Calculated properties

monoclinic RbCr5Te6Se2 in C2/m by r2SCAN → me* 1.69 mₑ
cubic VRu3C in Pm-3m by r2SCAN → ρ 9.62 g cm⁻³, E_coh 6.18 eV atom⁻¹, density of states at the Fermi level 0.853 per eV per atom